Computed values

A-type lanthanum oxide, cobalt at the lanthanum position, charge 0, spin 2, about Cs symmetry, nucleus: O with 1 Co at 1.95 Å and 3 La at 2.35 to 2.36 Å, 1.95 Å from the atom with the most spin | HSE | principal ¹⁷O hyperfine value (smallest in size) -6.03 MHz | principal ¹⁷O hyperfine value (middle in size) -11.4 MHz | principal ¹⁷O hyperfine value (largest in size) -23.7 MHz | core-polarization part of the isotropic ¹⁷O hyperfine coupling 5.87 MHz
gaseous Ti(OEt)2, name: diethoxotitanium | G0W0@ωB97X-D3(BJ)//ωB97X-D3(BJ) (remark: not checked against measurements) | binding energy of occupied level 13 (counted from the highest, with levels of like energy grouped) 19.9 eV | binding energy of occupied level 14 (counted from the highest, with levels of like energy grouped) 20.1 eV | binding energy of occupied level 15 (counted from the highest, with levels of like energy grouped) 23.7 eV | binding energy of occupied level 16 (counted from the highest, with levels of like energy grouped) 29.7 eV
monoclinic-phase (001) HfO2 on top of a-SiO2, Hf atom (bonded to 6 O at 1.95 to 2.32 Å; 3.4 Å from the defect's centre; 1.4 Å into the monoclinic HfO2 from the interface) at an O vacancy with added 2 H (charge +4; 0.1 Å into the amorphous SiO2 from the interface) in a stack | PBEsol ΔSCF on HSE06 geometries (remark: atoms' shifts narrowly missed their lab check; one small model of the interface; the passivant doesn't stay bonded at the defect; a final state kept from drawing electrons into an empty level; the frozen core made Hf's shifts 21% too large in test molecules) | core-level Hf 4f binding-energy shift (relative to the same atom without the defect) 1.08 eV | initial-state part of the Hf 4f shift (relative to the same atom without the defect) 1.09 eV | final-state (screening) part of the Hf 4f shift (relative to the same atom without the defect) -0.01 eV
reaction IrCp(CO)2* → IrCp(CO)* + CO* on Ir(100) | harmonic transition-state theory on rev-vdW-DF2 (remark: this method missed its lab check on barriers; an adsorbate's ring lies on the surface, and has nearly left its metal; it probably has a faster way to split; no saddle, as the path falls straight to the products) | log10 of the forward rate constant in s⁻¹ (200 °C) 11.6 | log10 of the forward rate constant in s⁻¹ (300 °C) 11.8 | log10 of the forward rate constant in s⁻¹ (400 °C) 12.0 | log10 of the backward rate constant in s⁻¹ (300 °C, per site at unit coverages) 7.7